With r²SCAN on HSE06 geometries, we obtain for Cu$_{Ti}$ in anatase titanium(IV) oxide (charge +2, spin 5/2, about Cs symmetry, nucleus: O with 1 Cu at 1.96 Å and 2 Ti at 2.10 to 2.32 Å, 1.96 Å from the atom with the most spin) (remark: a lower, rearranged state exists) a quadrupole coupling eQVzz/h of ¹⁷O of -12.5 MHz and a net spin on the atom (in its Voronoi cell) of 0.988 electrons.
Calculations on the gas-phase abstraction Ir(EtCp)(cod) + H → Ir(cyclo[C(CH2CH2)CHCHCHCH])(cod) + H2 (cod: 1,5-cyclooctadiene) with r²SCAN-D4//ωB97X-D3(BJ) (remark: the same calculation in ωB97M-V missed its lab check on transition metals' reaction enthalpies) yield a reaction enthalpy at 298 K of -26.4 kJ/mol.
Calculations on the reaction O-H* + HfCpCl3 → O-Hf(C5H5)Cl2* + HCl (HfCpCl3 = trichloro(cyclopentadienyl)hafnium) on a-Ta$_2$O$_5$ with a surface OH coverage of 4.7 per nm² (supercell area of 1.27 nm²) with rev-vdW-DF2//r²SCAN+rVV10 (remark: r2SCAN+rVV10 missed its lab check on barriers; one patch of a glass that a learned potential made; other bonds change too; the slab has a lower form) yield a transition-state energy (relative to the separated reactants) of -0.87 eV.
With r2SCAN, we obtain for an O atom (bonded to 3 In; to 4 In without the defect; 3.57 Å from the defect) at interstitial H (charge +1; as a hydroxyl; nearest metals In at 2.6 Å, In at 2.6 Å, In at 2.7 Å, In at 2.8 Å and In at 2.8 Å) in amorphous In-Zn oxide (In:Zn = 1:1) (remark: such values missed their lab check; a learned potential made the glass; includes a lasting rearrangement of the glass) a quadrupole coupling C_Q of ¹⁷O of 5.01 MHz and a field-gradient asymmetry η of 0.71.
Calculations on a vacancy of Ga in zinc-blende GaAs (F-43m) (charge 0, spin 3/2, about C3v symmetry, nucleus: As with 3 Ga at 2.46 Å, with the most spin) with HSE06 yield a net spin on the atom (in its Voronoi cell) of 0.576 electrons, a net s spin on the atom (in its PAW sphere) of 0.020 electrons and a net p spin on the atom (in its PAW sphere) of 0.283 electrons.
With r2SCAN, we obtain for an In atom (bonded to 5 O; 2.89 Å from the defect) at an O vacancy holding two H (charge +2; as one H on metal and a hydroxyl; the missing O was bonded to 2 Ga and 1 Zn; nearest metals Ga at 1.9 Å, Ga at 1.9 Å, Zn at 2.6 Å, In at 3.6 Å and Ga at 3.8 Å) in InGaZnO$_4$ in a low-density amorphous state at 5.24 g/cm³ (remark: not checked against measurements; a learned potential made the glass; without the cell's charged background, about 0.2 eV higher per unit of positive charge; with the core hole its sign may differ) an initial-state In 1s binding-energy shift (relative to its element's mean in the defect-free film) of 0.37 eV and an initial-state In 1s binding-energy shift (relative to the same atom without the defect) of 0.48 eV.
With r2SCAN, we obtain for a nearest-neighbor Nb$_{Hf}$–V$_{O}$ pair in m-hafnium(IV) oxide (at the O site with 3 Hf neighbors (average distance 2.08 Å), spin moment 1 μB in the +2 charge state and 0 μB in the +1 charge state) (remark: the host also self-traps holes; such values missed their lab check) an emission width at 0 K (hole capture at charge +1) of 0.47 eV.
Calculations on a surface Ir atom (bonded to 9 Ir, and to C of the adsorbate; 0.1 Å above the adsorbate-free surface's top heavy atom) beside intact adsorbed CF3COOH on pristine Ir(111) (surface coverage 0.98 nm⁻²) with RPBE ΔSCF on r²SCAN+rVV10 geometries (remark: its lab check passed, but had no case like this) yield a core-level Ir 4f7/2 binding energy (from the Fermi level, calibrated to one measured line) of 60.50 eV and a core-level Ir 4f7/2 binding-energy shift (relative to the substrate's own line) of -0.31 eV.